Computed values

Formula	Space group	Method	Shear modulus G [GPa]	Young's modulus [GPa]
nickel palladium silicide Ni₃Pd₂Si₅	P2₁/c	r²SCAN	59	158
Ni6VO8	Fm-3m	r²SCAN+U	86	223
cesium potassium platinum telluride CsKPtTe₃	P1̄	r²SCAN+rVV10	7	18
C₉O₁₇S	Cm	r²SCAN+D3	3	8
RuRh2	P-3m1	PBEsol	136	355
Mg6Ti2N	P-3m1	r²SCAN	44	107
Sc2SiSe	Cmcm	r²SCAN	63	154
yavapaiite-type BaZrP₂O₈	-	r²SCAN	36	91
Pt3Al	P4/mbm	r²SCAN	83	224
lithium manganese tantalum oxide Li₃Mn₂TaO₆	Fddd	r²SCAN+U	66	166
Li2ZnOsO6	R3	r²SCAN+rVV10	52	135
MgRhIr2O8	Immm	r²SCAN	98	256